DFT results

HSE06 hybrid DFT gives the complex formed by a Si monovacancy and interstitial F in 4H-carborundum (4H polytype, charge -1, spin 1, on the hexagonal site of Si, about Cs symmetry, nucleus: C with 4 Si at 1.87 to 1.90 Å, 2.93 Å from the atom with the most spin) an isotropic HFCC for ¹³C of 6.66 MHz, an anisotropic ¹³C HFC A_aniso (A∥ = A_iso + 2A_aniso) of 1.24 MHz, a net spin within the atom's Voronoi cell of 0.023 electrons, a s-orbital spin population in the atom's PAW sphere of 0.002 electrons and a p-orbital spin population in the atom's PAW sphere of 0.012 electrons.